DFT results

## MnCo3Ge2 [P-3m1], (11-20) surface
DFT-r2SCAN results
specific surface energy: 1.61 J m⁻²

## brannerite-type magnesium metavanadate
DFT-HSE06 results
calculated minimum vertical gap between the valence and conduction bands: 4.17 eV

## Cu3SiO4 [P4/n]
r²SCANh results
calculated VBM–CBM gap: 1.28 eV

## Ag2CdSiO4 [I-4], (301) face
DFT-r2SCAN results
specific surface energy: 0.70 J m⁻²

## Fe2AuGaTe4 (iron gold gallium telluride) [I-42m]
r²SCAN+rVV10 results
volume per atom: 28.4 Å^3/atom

## CaPtGe (calcium platinum germanide) [Pnma], (210) face
DFT-r2SCAN results
specific surface energy: 1.02 J m⁻²

## NaGdCu2F8 [I422]
r²SCAN+U results
compression modulus: 71 GPa

## AgAlGeTe4 [I-4]
DFT-HSE06 results
calculated minimum vertical gap between the valence and conduction bands: 1.76 eV

## Zr3V4Fe2 [P-1]
DFT-PBEsol results
density: 7.19 g/cm3
ΔE vs. competing phases: 1 meV per atom
DOS at the Fermi level: 0.91 per eV per atom

## Be2Si2As3P [C2]
HSE06, with r²SCAN's spin-orbit correction results
calculated band-gap energy (E_g) in the PV cell: 1.53 eV

## Y-Pd-Al compound YPd2Al [Fm-3m]
DFT-r2SCAN results
density: 7.59 g/cm3
ΔE vs. competing phases: 98 meV per atom
DOS at the Fermi level: 0.48 per eV per atom

## Ti3O2 (titanium oxide) [R-3c]
DFT-r2SCAN results
net spin moment: 0.00 μ_B/atom

## KGeH2 [P1]
DFT-r2SCAN results
formation energy per atom: -0.19 eV/atom

## FeTi4S8 [C2/m]
DFT-r2SCAN results
net spin moment: 0.18 μ_B/atom

## Zr2TiN2 [C2/m]
DFT-r2SCAN results
net spin moment: 0.00 μ_B/atom

## beta-CsBiS2 [P2_1/c]
r²SCAN+rVV10 results
formation energy per atom: -0.91 eV/atom

## ZnAlSbTe [Pmn21]
DFT-r2SCAN results
formation energy per atom: -0.41 eV/atom

## Ra8Y4CuMo3O24 [I4/mmm]
r²SCAN+U+rVV10 results
G: 73 GPa
Young's modulus (Y): 186 GPa

## Ag3SbS4 [I-42m]
DFT-r2SCAN results
formation energy per atom: -0.18 eV/atom

## YCo2Si2 (yttrium cobalt silicide) [I4/mmm]
DFT-r2SCAN results
volume per atom: 14.4 Å^3/atom

## Fe-Al-Sn compound Fe4AlSn [F-43m]
DFT-r2SCAN results
max. atomic moment: 2.76 μB
magnetisation μ_0M: 1.44 T
magnitude of the spin polarization at the Fermi level: 20 %
energy gain of the FM state over the most stable alternative spin configuration: 68 meV per magnetic atom

## CaMn4Al8 [I4/mmm]
PBEsol+DMFT at 600 K with a fixed double counting results
DMFT magnetic-ion character of the band-edge states (lesser of the two edge values, 0 if there is no gap or a broad band defines it): 0.00 %
mean persistent Mn moment (DMFT): 2.21 μB

## benitoite-type BaSi4O9
derived from diffusion Monte Carlo on cohesion (with LDA's fixed nodes) and from the RPA on formation and cohesion (on r²SCAN's orbitals) results
RPA underestimation of the cohesive energy: 0.23 eV/atom

## Sc-Ni-Bi compound Sc12Ni5Bi [Immm]
DFT-HSE06 results
calculated VBM–CBM gap: 0.00 eV

## CoNiGa2 [P4/mmm]
the RPA on formation and cohesion (on r²SCAN's orbitals) results
RPA cohesive energy: 3.78 eV/atom

## gold
DFT-r2SCAN results
density: 18.65 g/cm3
E_coh: 3.42 eV/atom
DOS at the Fermi level: 0.268 per eV per atom
experimental value: density 19.3 g/cm³ (native gold), cohesive energy 368 kJ/mol (heat of sublimation)

## Sr3Y4O9 (strontium yttrium oxide) [R3]
r²SCAN+rVV10 results
formation energy per atom: -3.52 eV/atom

## double perovskite Ba2MnMoO6
r²SCAN+U results
compression modulus: 133 GPa

## rock-salt strontium oxide [Fm-3m]
r²SCANh results
formation energy per atom: -2.97 eV/atom
experimental value: formation enthalpy -592 kJ/mol, or -3.068 eV/atom (NaCl type, 298 K)

## Ge3Se2S [P3m1], light: sun, lifetime: 1, gap: HSE06, bands: semilocal
a photovoltaic cell's simulation (drift-diffusion, with HSE06's gap and AMSET on r²SCAN's bands) results
power conversion efficiency (PCE) under sunlight: 0.5 %
open-circuit voltage under solar illumination: 0.04 V
short-circuit photocurrent normalised to incident solar power: 468 mA/W
FF under sunlight: 30 %

## MgNb2B6 (magnesium niobium boride) [P6/mmm]
DFT-r2SCAN results
G: 186 GPa
Young's modulus (Y): 437 GPa

## LiPN2 [I-42d]
DFT-r2SCAN results
G: 107 GPa
Young's modulus (Y): 258 GPa